Calculated properties

With RPBE on rescaled r2SCAN geometries, we obtain for the point defect S_i in W (wolfram) in Im-3m, no. 229 (S2 partial pressure of 1 bar, provided no compound precipitates) (remark: not checked against measurements) a common logarithm of the equilibrium S-to-host atom ratio in solid solution at 100 °C of -78.4, a common logarithm of the equilibrium S-to-host atom ratio in solid solution at 400 °C of -45.6 and a common logarithm of the equilibrium S-to-host atom ratio in solid solution at 800 °C of -30.4.

With DFT (r2SCAN), we obtain for the H_i–B_C complex in C (carbon) in Fd-3m, no. 227 (charge 0, C1 but nearly Cs symmetry, local vibrational mode: the highest of 3, an asymmetric C-H-B stretch) a kinetic energy distribution (KED) fraction for the H atom in the defect of 0.94, a kinetic energy distribution (KED) fraction for the B atom in the defect of 0.03 and an angle of the mode eigenvector to a ⟨111⟩ axis at the defect's hydrogen atom of 12 °.

Calculations on the reaction [C6H6N]* + MoCl5 → Cl* + [C6H6N]MoCl4 at a full inhibitor layer of aniline (bound by aniline + OH* → C6H6N* + H2O; 3.9 per nm²), less one molecule per cell, on OH-terminated amorphous Ta2O5 (4.7 OH nm⁻²) (1.27 nm² surface unit cell, gas-phase pressure of 10 Pa) with transition-state theory on optB88-vdW//r2SCAN+rVV10 (remark: not checked against measurements; an unconfirmed saddle; one patch of a glass that a learned potential made; the adsorbed precursor is ionized, so this holds only at about one per cell; the slab has a lower form; with estimated vibrations) yield an Arrhenius activation energy of the reaction from the adsorbed state at 400 °C of 0.59 eV and a common logarithm of the forward reaction rate coefficient (per second, from the adsorbed state) at 400 °C of 7.6.

With B3LYP-D4/C-PCM with 12 explicit outer waters, we obtain for aqueous-phase [GeCl3(OH)] (tetrahedral, S = 0) (remark: a structure keeps a stray imaginary mode) a mean Ge–Cl bond distance of 2.152 angstrom, a d_avg(Ge–OH) of 1.747 angstrom, a number of hydrogen bonds donated to outer-sphere water molecules of 1 and a number of hydrogen bonds accepted from outer-sphere water molecules of 2.

With DFT (PBEsol), we obtain for the band of the twist of CH2 bonded to C and Si (mixed with the rock of CH3 bonded to C; the higher in wavenumber of 2 such; one mode per cell) at the reacting site after the step N-H* + Si(nPr)Cl3 → N-Si(nPr)Cl2* + HCl on NH2/NH-terminated β-Si3N4(0001) (6.0 NH2 nm⁻², 6.0 NH nm⁻²) (cell covering 1.5 square nanometres) (remark: such values missed their lab check in r2SCAN+rVV10; the product may have lower forms) a ν̃_harm of 1178 1/cm.

With r2SCAN + T-matrix, we obtain for Te on C's site in 3C-SiC in F-43m (charge +2) (remark: not checked against measurements; the defect's scattering is probably a little low; a weak resonance can come from the cell's size) a resonance frequency for phonon scattering of 4.1 THz.

With LAK on r2SCAN geometries, we obtain for a Ga atom (neighbours O at 1.82, 1.84, 1.85 and 1.89 Å; nearest metal Zn at 2.71 Å; 4.13 Å from the defect) at an O vacancy (charge +1; the missing O was bonded to 2 In, 1 Ga and 1 Zn; nearest metals Ga at 1.9 Å, Zn at 2.4 Å, In at 2.7 Å, In at 2.8 Å and Zn at 3.4 Å) in InGaZnO4 in a low-density amorphous state at 4.75 g/cm³ (remark: a learned potential made the glass; this form is never the stable one in HSE06) a s contribution to the local spin moment in the PAW sphere of 0.002 electrons, a p spin population ρp inside the atom's PAW sphere of 0.003 electrons and a d component of the site-projected spin magnetisation (PAW sphere) of 0.001 electrons.

Calculations on the etch step (*O)2SiF2 + HBr(g) → (*O)SiBrF2 + *OH (HBr breaking the Si-O back bond; once the site has reacted with 1 HF) on α-cristobalite SiO2(101) surface with 4.9 single silanols/nm² (computational cell spanning 1.63 nm² in the surface plane) with HSE06-D3(BJ)//r2SCAN+rVV10 with a CCSD(T) cluster correction (remark: not checked against measurements) yield a ΔE_ads prior to reaction (< 0 when bound) of -0.43 eV and a reaction energy ΔEr (product relative to isolated reactants) of 0.37 eV.

With B3LYP-D4/C-PCM with no outer waters, we obtain for [Sc(NH2OH)(H2O)6]³⁺ dissolved in water (capped octahedral, singlet, ligand bound by 1 O on N, protonated at amine N; ligand, in any protonation state: hydroxylamine) a bond length from Sc to the ligand's O on N of 2.040 Å, a distance from Sc to the nearest coordinated water oxygen of 2.181 angstrom and a longest Sc–O(aqua) distance of 2.252 angstrom.

Calculations on the boron-containing Σ = 13 (431)[-111] symmetrical tilt boundary in body-centred cubic Mo (solute coverage of 0.99 nm⁻²) with DFT (PBEsol) (remark: the same calculation in r2SCAN missed its lab check) yield a ΔE_seg of the lowest-energy segregation site vs. the most stable bulk Mo site (negative = favourable) of -2.59 eV.

Calculations on wurtzite ZnS with 16.7% Ca on the cation sublattice (zero external stress, random alloy modelled by one Zn40Ca8S48 SQS) with DFT (r2SCAN) (remark: not checked against measurements) yield an a-axis lattice constant of 3.933 angstrom and a lattice constant c of 6.304 angstrom.

Calculations on cyclo[CCCHCHCHCH] in the adsorbed state on the (210) facet of TiSi terminated by silicon (Miller indices for b < c < a) with r2SCAN+rVV10//rev-vdW-DF2 (remark: the same calculation in rev-vdW-DF2 missed its lab check) yield a formation energy w.r.t. CH4(g) + H2(g) of 7.68 eV.